Calculated properties

Compound, Space group, Functional, Elastic constant C44 [GPa], Polycrystalline Poisson's ratio ν (Hill average), Longitudinal wave velocity of the polycrystalline aggregate [km/s], Isotropic aggregate VS [km/s], Elastic Debye temperature θD [K]
Al₂SiS, "I-42d, No. 122", PET-MAD-S 1.6 (machine-learned potential), 43.54, 0.294, 7.300, 3.946, 470.9
Hg₇S₃SeTe₃, "R3m, No. 160", Stillinger-Weber (force field), 16.12, 0.355, 2.994, 1.420, 155.0